Crystal  Symmetry  Case  Functional  Result
LaCrSbO<sub>6</sub>  Cc  121Sb Mössbauer spectroscopy  r²SCAN  Sb Mössbauer isomer shift with respect to InSb 7.66 mm/s; electric quadrupole interaction parameter eQV_zz for antimony -3.63 mm/s; electric field gradient (EFG) V<sub>zz</sub> at antimony nuclei 8.29 ×10²¹ V/m²; Sb-site field-gradient asymmetry parameter 0.32
Sr<sub>3</sub>TaO<sub>6</sub>  P2<sub>1</sub>/c  -  HSE  m<sub>e</sub>* (lightest direction) 0.39 m_0; largest eigenvalue of the electron effective-mass tensor 1.4 m_0; electron DOS effective mass 0.41 m_0; effective conduction band density of states (300 K) 6.7e+18 cm⁻³; hole effective mass 2.1 m_0; m<sub>h</sub>* in the lightest direction 1.4 m_0